crystal; space group; method; frequency of the lowest Γ-point optical mode (negative values denote imaginary frequencies) [cm⁻¹]
L21-TiNi2Al; -; PW91; 109.5
GaAl4As5; Cm; MACE-MPA-0 (machine-learned potential); 79.15